Computed values

WC run on ordered In0.5Al0.5P0.5As0.5 in Pmm2, no. 25, P = 1 GPa finished: calculated band gap Eg = 1.11 eV
PET-OMat-S (machine-learned potential) run on InGaSb2 in P3m1, -1% biaxial strain in the (0001) plane finished: min. optical phonon freq. at Γ (imag. as negative) = 31.32 cm^-1